Q: What does LAK ΔSCF on r2SCAN geometries give for an In atom (with a share of the trapped electrons; neighbours O at 2.17, 2.19, 2.26, 2.30 and 2.31 Å; nearest metal In at 2.97 Å; 3.21 Å from the defect) at interstitial H (charge -1; as a hydroxyl; nearest metals Ga at 2.5 Å, Ga at 2.5 Å, Ga at 2.8 Å, Ga at 2.9 Å and In at 3.0 Å) in a-InGaZnO4 (remark: not checked against measurements; a learned potential made the glass; metals trap two of the electrons, and in HSE06 such forms are almost never as stable as charge +1; includes a lasting rearrangement of the glass; without the cell's charged background, about 0.2 eV higher per unit of positive charge)?
A: The EB(In 3d) − ⟨EB(In 3d, defect-free film)⟩ is -0.16 eV.

Task: estimate the r2SCAN ΔSCF result for an In atom (with a share of the trapped electrons; neighbours O at 2.17, 2.19 and 2.27 Å; nearest metal Zn at 2.76 Å; 1.35 Å from the defect) at an O vacancy (charge 0; the missing O was bonded to 2 In and 2 Zn; nearest metals In at 1.4 Å, Zn at 1.8 Å, Zn at 2.6 Å, In at 2.6 Å and Zn at 3.1 Å) in amorphous mixed oxide of indium, gallium and zinc in the atomic proportions 5:1:3 (remark: not checked against measurements; a learned potential made the glass).
Answer: EB(In 3d) − ⟨EB(In 3d, defect-free film)⟩ 0.07 eV

Task: estimate the HSE06 ΔSCF on r2SCAN geometries result for an In atom (neighbours O at 2.05, 2.09, 2.14 and 2.20 Å; H at 1.85 Å; nearest metal In at 3.08 Å; 1.85 Å from the defect) at interstitial H (charge -1; as H on metal; nearest metals In at 1.9 Å, In at 2.1 Å, In at 2.9 Å, In at 3.0 Å and Zn at 3.4 Å) in amorphous In-Ga-Zn oxide (In:Ga:Zn = 4:1:1) (remark: not checked against measurements; a learned potential made the glass; usually not the lowest form at this charge; without the cell's charged background, about 0.2 eV higher per unit of positive charge).
Answer: EB(In 3d) − ⟨EB(In 3d, defect-free film)⟩ -0.07 eV

Task: estimate the LAK ΔSCF on r2SCAN geometries result for an In atom (with a share of the trapped electrons; neighbours O at 2.12, 2.18, 2.34 and 2.49 Å; nearest metal In at 2.79 Å; 3.41 Å from the defect) at interstitial H (charge -1; as a hydroxyl; nearest metals Ga at 2.4 Å, In at 2.4 Å, Ga at 2.4 Å, In at 2.7 Å and Ga at 2.7 Å) in amorphous In-Ga oxide (In:Ga = 2:1) (remark: not checked against measurements; a learned potential made the glass; the structure isn't a minimum in HSE06; metals trap two of the electrons, and in HSE06 such forms are almost never as stable as charge +1; without the cell's charged background, about 0.2 eV higher per unit of positive charge).
Answer: EB(In 3d) − ⟨EB(In 3d, defect-free film)⟩ -0.19 eV

Q: What does HSE06 ΔSCF on r2SCAN geometries give for an In atom (with a share of the trapped electrons; neighbours O at 2.10, 2.13, 2.21 and 2.39 Å; nearest metal In at 2.90 Å; 1.77 Å from the defect) at an O vacancy holding one H (charge -1; as H on metal; the missing O was bonded to 2 In and 1 Ga; nearest metals In at 1.4 Å, In at 1.8 Å, Ga at 2.3 Å, Zn at 3.4 Å and Zn at 3.4 Å) in amorphous mixed oxide of indium, gallium and zinc in the atomic proportions 1:3:2 (remark: not checked against measurements; a learned potential made the glass; metals trap two of the electrons, and in HSE06 such forms are almost never as stable as charge +1; without the cell's charged background, about 0.2 eV higher per unit of positive charge)?
A: The EB(In 3d) − ⟨EB(In 3d, defect-free film)⟩ is -0.34 eV.

Task: estimate the r2SCAN ΔSCF result for an In atom (with a share of the trapped electrons; neighbours O at 2.10, 2.14, 2.20 and 2.43 Å; nearest metal Zn at 2.76 Å; 3.35 Å from the defect) at an O vacancy holding one H (charge -1; as H on metal; the missing O was bonded to 1 In, 1 Ga and 2 Zn; nearest metals Zn at 1.9 Å, Zn at 1.9 Å, In at 2.5 Å, Ga at 2.9 Å and In at 3.4 Å) in amorphous mixed oxide of indium, gallium and zinc in the atomic proportions 1:1:2 (remark: not checked against measurements; a learned potential made the glass; it may ionize in a larger cell; metals trap two of the electrons, and in HSE06 such forms are almost never as stable as charge +1; includes a lasting rearrangement of the glass; without the cell's charged background, about 0.2 eV higher per unit of positive charge).
Answer: EB(In 3d) − ⟨EB(In 3d, defect-free film)⟩ -0.57 eV

Q: What does r2SCAN ΔSCF give for an In atom (neighbours O at 2.12, 2.15, 2.15, 2.27 and 2.38 Å; H at 1.80 Å; nearest metal In at 3.30 Å; 1.8 Å from the defect) at interstitial H (charge -1; as H on metal; nearest metals In at 1.8 Å, In at 1.9 Å, Ga at 2.8 Å, Ga at 3.2 Å and In at 3.5 Å) in amorphous In-Ga mixed oxide with a molar In-to-Ga ratio of 3:1 (remark: not checked against measurements; a learned potential made the glass; usually not the lowest form at this charge; without the cell's charged background, about 0.2 eV higher per unit of positive charge)?
A: The EB(In 3d) − ⟨EB(In 3d, defect-free film)⟩ is -0.22 eV.

Q: What does HSE06 ΔSCF on r2SCAN geometries give for an In atom (neighbours O at 2.11, 2.13, 2.27, 2.30 and 2.34 Å; H at 1.85 Å; nearest metal Zn at 3.05 Å; 1.85 Å from the defect) at an O vacancy holding one H (charge -1; as H on metal; the missing O was bonded to 4 In; nearest metals In at 1.9 Å, In at 2.0 Å, In at 2.3 Å, In at 2.3 Å and Ga at 3.5 Å) in amorphous In-Ga-Zn oxide (In:Ga:Zn = 3:1:2) (remark: not checked against measurements; a learned potential made the glass; metals trap two of the electrons, and in HSE06 such forms are almost never as stable as charge +1; without the cell's charged background, about 0.2 eV higher per unit of positive charge)?
A: The EB(In 3d) − ⟨EB(In 3d, defect-free film)⟩ is 0.11 eV.